the reaction CH3C(CH)(CH3)NH2* → CH3C(C)(CH3)NH2* + H* on Ru(0001)
functional: RPBE//rev-vdW-DF2
barrier height from the adsorbed reactant to the transition state: 0.29 eV

reaction MoH2Cp2* → MoHCp2* + H* on Mo(111)
functional: optB88-vdW//rev-vdW-DF2
remark: the same calculation in rev-vdW-DF2 missed its lab check; it probably has a faster way to split
barrier height from the adsorbed reactant to the transition state: 0.13 eV
E_a,app (from the gas-phase reactant): -3.41 eV